{"compound": "TaFeSi", "space_group": "No. 62", "method": "DFT-r2SCAN", "frequency-pressure slope of the highest phonon mode [cm-1/GPa]": 2.7, "Grüneisen parameter of the highest-frequency mode": 1.25, "γ_min for phonon modes with ω ≥ 50 cm-1": 1.02, "bulk modulus B [GPa]": 195}
{"compound": "spinel CdRh2O4", "method": "DFT-r2SCAN", "frequency-pressure slope of the highest phonon mode [cm-1/GPa]": 4.8, "Grüneisen parameter of the highest-frequency mode": 1.47, "γ_min for phonon modes with ω ≥ 50 cm-1": -0.27, "bulk modulus B [GPa]": 189}
{"compound": "koechlinite (Bi2MoO6)", "method": "DFT-r2SCAN", "frequency-pressure slope of the highest phonon mode [cm-1/GPa]": 2.6, "Grüneisen parameter of the highest-frequency mode": 0.13, "bulk modulus B [GPa]": 46}
{"compound": "Ba3Te2O9", "space_group": "No. 194", "method": "DFT-r2SCAN", "frequency-pressure slope of the highest phonon mode [cm-1/GPa]": 5.8, "Grüneisen parameter of the highest-frequency mode": 0.56, "γ_min for phonon modes with ω ≥ 50 cm-1": 0.06, "bulk modulus B [GPa]": 75}
{"compound": "h-MnScO3", "method": "r2SCAN+U", "frequency-pressure slope of the highest phonon mode [cm-1/GPa]": 4.6, "Grüneisen parameter of the highest-frequency mode": 1.14, "γ_min for phonon modes with ω ≥ 50 cm-1": -0.6, "bulk modulus B [GPa]": 186}
{"compound": "Ba2La2ZnW2O12", "space_group": "No. 148", "method": "DFT-r2SCAN", "frequency-pressure slope of the highest phonon mode [cm-1/GPa]": 4.2, "Grüneisen parameter of the highest-frequency mode": 0.57, "γ_min for phonon modes with ω ≥ 50 cm-1": -0.07, "bulk modulus B [GPa]": 112}
{"compound": "manganese antimonate", "space_group": "No. 162", "method": "r2SCAN+U", "frequency-pressure slope of the highest phonon mode [cm-1/GPa]": 3.4, "Grüneisen parameter of the highest-frequency mode": 0.61, "γ_min for phonon modes with ω ≥ 50 cm-1": -0.9, "bulk modulus B [GPa]": 117}
{"compound": "SbSe", "space_group": "No. 164", "method": "r2SCAN+rVV10", "frequency-pressure slope of the highest phonon mode [cm-1/GPa]": 1.1, "Grüneisen parameter of the highest-frequency mode": 0.16, "γ_min for phonon modes with ω ≥ 50 cm-1": -0.09, "bulk modulus B [GPa]": 29}